An O atom (bonded to 1 Ga and 2 Zn; 3.85 Å from the defect) at interstitial H (charge +1; as a hydroxyl; nearest metals In at 2.3 Å, Zn at 2.4 Å, Zn at 2.4 Å, Ga at 2.7 Å and In at 2.8 Å) in a-InGaZnO₄ (cooling rate 3 K/ps) was studied in LAK on r²SCAN geometries (remark: such values missed their lab check; a learned potential made the glass; includes a lasting rearrangement of the glass; the sign means little, as η is near 1), where its C_Q (e²qQ/h) of ¹⁷O equals -4.07 MHz.